First-principles data

Compound & Space group & System & Theory & Remark & Combined contribution of all aluminum atoms to the net spin magnetisation [electrons] & Combined contribution of all carbon atoms to the net spin magnetisation [electrons] & Combined contribution of all lanthanum atoms to the net spin magnetisation [electrons] & Combined contribution of all oxygen atoms to the net spin magnetisation [electrons] \\
\hline
alpha-Al2O3 & R-3c & C on O's site next to La on Al's site, charge +1, spin 1/2, about C1 symmetry & PBEsol on HSE06 geometries & this charge is never the stable one & 0.11 & 0.54 & 0.02 & 0.32 \\